Calculated properties

Task: estimate the GGA-PBE result for InGaAlAs3 (Imm2) (+3% biaxial strain in the (100) plane, other dimensions held).
Answer: elastic strain energy 17.91 meV per atom and average in-plane normal stress (+ tensile, − compressive) 3.672 GPa

Task: estimate the r²SCAN result for Pb3GeSn2 (Imm2) (+4.5% biaxial strain in the (010) plane, other dimensions held) (remark: doubtful).
Answer: elastic strain energy 34.98 meV per atom

Task: estimate the MACE-MPA-0 (machine-learned potential) result for monoclinic Mo₁₂Pt₂AgAl (P2/m, #10) (-1% biaxial strain in the (010) plane).
Answer: elastic strain energy 4.626 meV per atom and average in-plane normal stress (+ tensile, − compressive) -4.820 GPa

Task: estimate the MACE-MPA-0 (machine-learned potential) result for orthorhombic ordered W₀.₅Mo₀.₅ (Cmmm, #65) (-3% biaxial strain in the (100) plane).
Answer: elastic strain energy 57.17 meV per atom and average in-plane normal stress (+ tensile, − compressive) -19.68 GPa

Task: estimate the GGA-PBE result for tetragonal perovskite lead titanate (+2.4% uniaxial strain along [001]).
Answer: elastic strain energy 0.777 meV per atom and uniaxial tensile stress (negative in compression) 0.740 GPa

Task: estimate the MACE-MPA-0 (machine-learned potential) result for YSc2In2N5 (Imm2) (+2% biaxial strain in the (001) plane).
Answer: elastic strain energy 12.15 meV per atom and average in-plane normal stress (+ tensile, − compressive) 7.334 GPa

Task: estimate the GGA-PBE result for GeS (R3m) (-2% uniaxial strain along [0001]).
Answer: elastic strain energy 0.708 meV per atom and uniaxial tensile stress (negative in compression) -0.559 GPa

Q: What does PET-OMat-S (machine-learned potential) give for orthorhombic Pd₅CoSi₂Ge (Amm2, #38) (-1% uniaxial strain along [100])?
A: The elastic strain energy is 0.334 meV per atom and the uniaxial tensile stress (negative in compression) is -0.765 GPa.